DFT results

crystal; symmetry; system; method; result
ordered AlAs0.5Sb0.5; No. 31; -; AK13; directionally averaged hole effective mass (harmonic mean) 0.332 m_0
F8OW2; No. 12; (001)-plane biaxial strain: +3.6%, cell clamped out of plane; HISS; calculated VBM–CBM gap 1.65 eV
NaLiO; F-43m; -; HSE06; calculated VBM–CBM gap 4.64 eV
CaScSe2; R-3m; on the lattice of CaYSe2; r2SCAN+SOC; "mean density of states in a window of roughly ±0.2 eV centred on EF 0.570 states/eV per atom; Fermi-surface average of vF 3.999 10⁵ m/s"
CHf2Sb; No. 194; -; PBEsol; ΔHf -0.83 eV atom⁻¹
Mg4GeSe4S; Cm; -; TASK; directionally averaged hole effective mass (harmonic mean) 0.198 m_0
Po3TeCl4; Cm; -; rVV10; "modulus of rigidity (Hill average) 10.98 GPa; VRH Young's modulus 27.62 GPa; ω_max(Γ) of the simulation cell 226.1 cm^-1; energy relative to the composition-weighted average of PoCl and TeCl in their C2/m forms -1.230 meV atom⁻¹; isotropic Poisson ratio (VRH) 0.257"
AlAsGa2Sb2; No. 156; +2.25% axial strain along [0001] at fixed cross-section; r2SCAN; "average nearest-neighbor distance 2.578 angstrom; shortest Ga–neighbor distance in the first coordination shell 2.488 angstrom; maximum distance from Ga to its first-shell neighbors 2.702 angstrom"